Compound; Symmetry; System; lab value; Method; Remark; Calculated energy gap [eV]
intermetallic CoW; No. 221; -; -; HSE06; not the ground state; 0.00
barium scandium tin oxide Ba2ScSnO6; No. 225; -; -; HSE06; -; 0.00
palladium silicide Pd2Si; No. 189; uniaxial [11-20] strain of +0.75%; unstrained Pd2Si (P-62m): band gap 0 eV (a metal, no gap); HSE06; -; 0.00
BrIrO; No. 59; -; -; rVV10; -; 0.00
indium gallium aluminum nitride InGa4AlN6; No. 143; uniaxial [0001] strain of -1.5%; -; HSE12s; -; 3.23
Ag3Te6BrCl2; P1; at 3 GPa; -; SG4; -; 0.00
RbNbCl6; C2/m; -; -; HSE06; -; 3.28
yttrium silver oxide YAgO2; No. 194; -; -; LDA; -; 2.61
intermetallic Co3Ni4Pd; No. 10; -; -; HSE06; -; 0.00
CCl3F3Pb; No. 12; -; -; LDA; -; 2.50
ordered CdSe0.5Te0.5; No. 156; +3% (11-20) biaxial strain, out-of-plane dimension fixed; -; r2SCAN; -; 0.41
Pt3ZrO; Pm-3m; on the lattice of Ti3ZrO; -; r2SCAN; -; 0.00
As3SbTe6; No. 11; -; -; GLLB-SC; -; 0.72
cerium copper hafnium nitride CeCuHf2N4; No. 63; +2.4% (001) biaxial strain, out-of-plane dimension fixed; -; HSE06; -; 0.00
Ba2SrY3Ag3Sn3; Imm2; -1% biaxial strain in the (100) plane; -; HSE06; -; 0.00
CsKMoOF5; Imm2; +1% biaxial strain in the (010) plane; -; r2SCAN; -; 1.69